DFT results

La$_2$ScSe$_6$Y (P2$_1$/c); r²SCAN+rVV10; specific heat at constant volume at 298 K: 0.270 J/g·K
Rb2FeF5 (Pnma); r²SCAN+U; specific heat at constant volume at 298 K: 0.551 J/g·K
BiO$_8$P$_2$Y (I$\bar{4}$m2); DFT (r2SCAN); specific heat at constant volume at 298 K: 0.415 J/g·K
Ag$_2$AsPS$_4$ (P1); r²SCAN+rVV10; specific heat at constant volume at 298 K: 0.400 J/g·K